Calculated properties

* PdRh₂O₄ in Fd3̄m, #227: GGA-PBE (remark: doubtful: it includes the strain energy of another functional's geometry) E_form -0.5 eV per atom
* Zn7Se2Te5 in R3m: PET-OMat-S (machine-learned potential) volume per atom 28 Å3/atom
* SnSi₂C₃ in I4̄m2, #119: GGA-PBEsol hole effective mass (harmonic mean over directions) 0.432 m_e, G_Hill 138.3 GPa, VRH Young's modulus 333.6 GPa, elastic constant C11 411.0 GPa, elastic constant C12 34.28 GPa
* MgSnO₂ in P4/nmm, #129: rev-vdW-DF2 volume per atom 17 Å3/atom
* cubic barium metatitanate in Pm3̄m, #221: vdW-DF-C09 (remark: doubtful) hole effective mass (harmonic mean over directions) 1.105 m_e
* ordered Si₀.₅Ge₀.₅ in Cm, #8: GGA-PBE minimum pair distance r_min around Si sites 2.368 angstrom
* Cd₃MnAs₂I₂ in P3m1, #156, +2% uniaxial strain along [1-100], other dimensions held: GGA-PBEsol net spin moment 0.6 μ_B/atom
* ordered PtGe₀.₂₅Si₀.₇₅ in Pm, #6: PET-OMAD-S (machine-learned potential) (remark: without LO-TO splitting) ω_max(Γ) 401 cm^-1
* SrAl₂ZrO₆ in R32, #155, at 16 GPa: rigid-ion Morse (force field) volume per atom 10 Å3/atom
* ordered RbBr₀.₇₅Cl₀.₂₅ in Pm3̄m, #221: PET-OMAD-S (machine-learned potential) E_form -1.9 eV per atom
* PbAl₂HfO₆ in Imm2, #44: r²SCAN calculated band-gap energy 3.4 eV
* ordered Cd₀.₅Zn₀.₅S in P3m1, #156, +1% biaxial strain in the (10-10) plane: Stillinger-Weber (force field) volume per atom 22 Å3/atom